{"compound": "AlGaN3Y", "space_group": "Cm, No. 8", "system": "Cm ordering, 29% unlike pairs", "method": "PET-MAD-S 1.6 (machine-learned potential)", "energy measured from that of the Cm ordering with an unlike-pair fraction of 57% [meV per atom]": 0.757}